First-principles data

baddeleyite (O2Zr), F dopant on an O site paired with a Nb dopant on a Zr site, charge +1, spin 1/2, on the O site with 3 Zr at a mean 2.09 Å, about C1 symmetry, nucleus: F with 2 Zr at 2.15 to 2.28 Å and 1 Nb at 2.23 Å, part of the defect, 2.23 Å from the atom with the most spin | r2SCAN on HSE06 geometries (remark: in a test radical the isotropic part was over 25% off the all-electron value) | a_iso(¹⁹F): 24.8 MHz | ¹⁹F dipolar hyperfine coupling T (A∥ = A_iso + 2T): 22.4 MHz